[DFT (PBE)] cubic NiTi3 (#221): DOS near EF (about ±0.4 eV) = 1.645 states/eV per atom, direction-averaged Drude plasma frequency = 3.713 eV, product of resistivity and electron mean free path, averaged over directions = 8.228 10⁻¹⁶ Ω m²
[MACE-MPA-0 (machine-learned potential)] HfZr3O8 (Amm2), Y substituting for Zr (site 1 of 2), 1 in 6: energy of substitution = 1.26 eV
[DFT (PBE)] trigonal CdMg2O6Zn3 (#156), neutral Cd on the Mg site (site 1 of 2), vs. pure elements, 36 atoms/cell: E_f = 3.32 eV
[DFT (PBE)] orthorhombic ordered Hf0.5Ti0.5Si2 (#22), (110) slab, 4.3 Å thick: surface formation energy = 1.85 J m⁻²
[HSE06@PBE] monoclinic AlGaS3 (#8), (010) slab, 7.2 Å thick: EA = 3.75 eV
[MACE-MPA-0 (machine-learned potential)] trigonal ordered In0.5Al0.5N (#156), neutral native Al interstitial, vs. pure elements, 36 atoms/cell: E_f = 2.51 eV
[r2SCAN+D3(BJ)] tetragonal Be2Cd3S4Te (#119), (100) slab, 3.9 Å thick: EA = 2.85 eV
[r2SCAN+D3(BJ)] monoclinic ordered W0.5Mo0.5SSe (#6): a = 5.595 Å, cell length b = 3.233 Å, c-axis lattice parameter = 12.79 Å, mass per unit volume = 7.206 g/cm3, average nearest-neighbor distance = 2.443 Å, lattice angle β of the conventional cell = 90.86 degrees
[PET-OMat-S (machine-learned potential)] cubic NiTi2 (#225), neutral Ni on the Ti site, Ni-rich environment, 24 atoms per supercell: E_f = -0.41 eV
[DFT-LDA] FeNiS4 (P2/m), (110) surface, 5.4 Å film (remark: doubtful): DOS near EF (about ±0.2 eV) = 0.722 states/eV per atom
[PBEsol+D3(BJ)] monoclinic arsenious sulfide (#14): calculated band gap = 1.45 eV; vs experimental value: band gap 2.5 eV (monoclinic)
[PW91] AgIn, (100) slab, ~7 Å thick, indexed on the ordered crystal's axes: DOS near EF (about ±0.2 eV) = 0.429 states/eV per atom